Computed values

Task: estimate the r2SCAN+rVV10 result for HgInTe2 [R-3m, No. 166].
Answer: energy of the chalcopyrite polymorph relative to this structure 165 meV per atom